First-principles data

[hybrid DFT (HSE06)] c-In2O3, substitutional Os impurity at the In site (OsIn), charge +1, spin 1, on the In site with 6 O at a mean 2.18 Å, about Ci symmetry, nucleus: In with 6 O at 2.11 to 2.22 Å, 3.83 Å from the atom with the most spin, mean of 2 alike (remark: rough, as it's sensitive to the k-mesh; the isotropic part lacks core polarization): principal ¹¹⁵In hyperfine value (smallest in size) = 24.4 MHz, principal ¹¹⁵In hyperfine value (middle in size) = 24.7 MHz, principal ¹¹⁵In hyperfine value (largest in size) = 28.5 MHz
[hybrid DFT (HSE06)] zinc-blende InP (F-43m), Ga on P's site, charge +3, spin 1/2, about Cs symmetry, nucleus: In with 3 P at 2.51 to 2.56 Å and 1 Ga at 2.78 Å, 2.78 Å from the atom with the most spin, mean of 2 alike (remark: this charge is never the stable one; the isotropic part lacks core polarization): principal ¹¹⁵In hyperfine value (smallest in size) = 189 MHz, principal ¹¹⁵In hyperfine value (middle in size) = 194 MHz, principal ¹¹⁵In hyperfine value (largest in size) = 391 MHz